[r2SCAN+D3(BJ)-ATM] rhombohedral TaW2Mo2 (R-3m, no. 166), titanium-on-tungsten substitution (TiW), sublattice concentration 1/14: substitutional energy = -0.30 eV
[r²SCAN] BaPdZnSb2 (Cmme), Bi substituting for Sb (4-fold site), 1 in 12: substitutional energy = 0.35 eV
[BEEF-vdW] InGa5P3As3 (P3m1), Pb substituting for In, 1 in 4 (remark: doubtful: it includes the strain energy of another functional's geometry): substitutional energy = 1.29 eV
[MS-PBEl] monoclinic CaGa4O7 (C2/c, no. 15), rhodium-on-gallium substitution (RhGa) (site 2 of 2), sublattice concentration 1/8 (remark: doubtful: it includes the strain energy of another functional's geometry): substitutional energy = 5.18 eV
[r2SCAN+rVV10] β-GaS (P63/mmc), Si substituting for Ga, 1 in 16: substitutional energy = 1.97 eV
[BLYP] niobium (Nb), platinum at a substitutional site (PtNb), sublattice concentration 1/32 (remark: doubtful: it includes the strain energy of another functional's geometry): substitutional energy = -1.71 eV
[MACE-MPA-0 (machine-learned potential)] Zn2GeO4 (R-3), Al substituting for Zn (site 1 of 2), 1 in 12: substitutional energy = -3.25 eV
[r²SCAN] triclinic Sc5Ir3 (P-1, no. 2), titanium-on-scandium substitution (TiSc) (site 2 of 3), sublattice concentration 1/20: substitutional energy = 0.65 eV
[PBEsol] triclinic MgNb4O10 (P1, no. 1), titanium-on-niobium substitution (TiNb) (site 4 of 4), sublattice concentration 1/8: substitutional energy = -1.16 eV
[r²SCAN] orthorhombic SrMg2Rh (Cmcm, no. 63), calcium-on-magnesium substitution (CaMg), sublattice concentration 1/16: substitutional energy = 0.34 eV
[PBEsol] Mn2FeSn3 (Cmmm), Al substituting for Sn (site 1 of 2), 1 in 18: substitutional energy = 0.17 eV
[HSE06] rock salt gallium telluride, iodine-on-tellurium substitution (ITe), sublattice concentration 1/16 (remark: doubtful): substitutional energy = 0.22 eV
[r2SCAN+rVV10] nevskite (BiSe) (P-3m1), Ta substituting for Bi (site 1 of 3), 1 in 18 (remark: doubtful: it includes the strain energy of another functional's geometry): substitutional energy = 0.51 eV
[PBEsol] triclinic Sc8CuC4 (P-1, no. 2), magnesium-on-scandium substitution (MgSc) (site 1 of 2), sublattice concentration 1/16 (remark: doubtful: it relaxed to a cell whose proportions differ from the given one's by over 8%): substitutional energy = 0.87 eV
[HSE06] tetragonal MoRu3Al2 (P4/mmm, no. 123), nickel-on-aluminum substitution (NiAl), sublattice concentration 1/8 (remark: doubtful): substitutional energy = 3.02 eV
[MACE-MPA-0 (machine-learned potential)] cubic Pd3In7 (Im-3m, no. 229), gallium-on-palladium substitution (GaPd), sublattice concentration 1/12: substitutional energy = 1.45 eV
[r2SCAN+rVV10] tetragonal Cu2ZnGeTe4 (I-4, no. 82), iron-on-germanium substitution (FeGe), sublattice concentration 1/4 (remark: doubtful: it includes the strain energy of another functional's geometry): substitutional energy = 0.36 eV
[PBEsol] chalcopyrite CdGeP2 (I-42d), V substituting for Ge, 1 in 8: substitutional energy = 0.41 eV
[HSE06+D3(BJ)] triclinic ScSbSe2Te (P1, no. 1), bromine-on-tellurium substitution (BrTe) (next to 2 Sb and 1 Sc), sublattice concentration 1/6: substitutional energy = 0.25 eV
[WC] C15 TiCo2 (Fd-3m, no. 227), copper-on-titanium substitution (CuTi), sublattice concentration 1/8 (remark: doubtful: it includes the strain energy of another functional's geometry): substitutional energy = 1.34 eV
[HSE06] triclinic Zr2TiMoC4 (P-1, no. 2), germanium-on-carbon substitution (GeC) (next to 2 Mo, 1 Ti and 3 Zr), sublattice concentration 1/16: substitutional energy = 2.30 eV
[PET-MAD-S 1.6 (machine-learned potential)] cubic MgZrRhIn (F-43m, no. 216), tantalum-on-zirconium substitution (TaZr), sublattice concentration 1/16: substitutional energy = 1.37 eV
[r2SCAN+rVV10] Bi2Ge3O9 (P63/m), Fe substituting for Ge, 1 in 6: substitutional energy = 2.27 eV
[r²SCAN] tetragonal Nb2MoNi (P4/mmm, no. 123), vanadium-on-niobium substitution, sublattice concentration 1/16 (remark: doubtful: the result may have an error that comes from the set-up or the analysis): substitutional energy = -0.20 eV
[HSE06] triclinic InAl3P3As (P1, no. 1), gallium-on-aluminum substitution (GaAl) (site 2 of 3), sublattice concentration 1/12 (remark: doubtful: it includes the strain energy of another functional's geometry): substitutional energy = 0.41 eV
[r2SCAN+rVV10] rhombohedral Y4Pd2Ag (R-3m, no. 166), cadmium-on-palladium substitution (CdPd), sublattice concentration 1/8 (remark: doubtful: it includes the strain energy of another functional's geometry): substitutional energy = 1.14 eV
[rev-vdW-DF2] orthorhombic platinum silicide, scandium-on-platinum substitution (ScPt), sublattice concentration 1/16 (remark: doubtful: it includes the strain energy of another functional's geometry): substitutional energy = 0.39 eV
[BEEF-vdW] SnSiGe2 (Pmc21), Nb substituting for Sn (site 2 of 2), 1 in 8 (remark: doubtful: it includes the strain energy of another functional's geometry): substitutional energy = 2.03 eV
[PBEsol+D3(BJ)] triclinic In5Ga2P7 (P1, no. 1), tin-on-indium substitution (SnIn) (site 3 of 5), sublattice concentration 1/10 (remark: doubtful: it includes the strain energy of another functional's geometry): substitutional energy = 1.04 eV
[r2SCAN+D3(BJ)] rhombohedral Pt2BiSe3 (R-3m, no. 166), tin-on-bismuth substitution (SnBi), sublattice concentration 1/4: substitutional energy = -0.17 eV
[HSE06] tetragonal tristrontium silicate (Sr3SiO5) (I4/mcm, no. 140), lead-on-strontium substitution (PbSr) (10-fold site), sublattice concentration 1/12 (remark: doubtful: it includes the strain energy of another functional's geometry): substitutional energy = 4.35 eV
[r2SCAN+SOC] orthorhombic InGa4P4As (Imm2, no. 44), magnesium-on-gallium substitution (MgGa) (site 3 of 4), sublattice concentration 1/12 (remark: doubtful: it includes the strain energy of another functional's geometry): substitutional energy = 0.59 eV